{"compound": "c-Si", "system": "(Sb_Si + S_Si) complex, charge 0, spin 1/2, about C3v symmetry, nucleus: Si with 4 Si at 2.34 to 2.36 Å, 5.83 Å from the atom with the most spin, mean of 3 alike", "method": "r²SCAN on HSE06 geometries", "remark": "the cell is far too small for this state; the isotropic part lacks core polarization", "isotropic HFCC of ²⁹Si [MHz]": -19.3, "b(²⁹Si) (A∥ = a + 2b) [MHz]": -0.42}